Computed values

NiPt₂Hf₃Si₃ in Imm2, orthorhombic by r2SCAN0 → calculated E_gap 1.92 eV
PtSnMoTe6 in P3m1 by hybrid DFT (HSE06) → calculated E_gap 0.00 eV
W₈NbZr₂ in C2/m, monoclinic, at p = 6 GPa by DFT (r2SCAN) → calculated E_gap 0.00 eV
SnPd₆Hf in P4/mmm, tetragonal, in the HfRh₆Sn lattice by DFT (LDA) → calculated E_gap 0.00 eV
SbB₂NAs₂ in Imm2, orthorhombic, at p = 3 GPa by MS-B86bl → calculated E_gap 0.00 eV
MnHgTe₂ in P3m1, trigonal by PBEsol+SOC (remark: not the ground state) → calculated E_gap 0.00 eV
CO2 in Pbcn, at 4.5 GPa by HSE06+D3 → calculated E_gap 8.61 eV
ordered MgSe₀.₁₂₅Te₀.₈₇₅ in Fmm2, orthorhombic, -1.5% biaxial strain parallel to (100) by hybrid DFT (HSE06) → calculated E_gap 3.16 eV